Simulation summary

Compound & Space group & Method & Relative energy of the half-Heusler form by the RPA [meV per atom] & Absolute RPA energy difference from the half-Heusler form [meV per atom] \\
\hline
hexagonal NaSrP (sodium strontium phosphide) & No. 189 & the RPA on a second structure type (on r²SCAN's orbitals) & 21 & 21 \\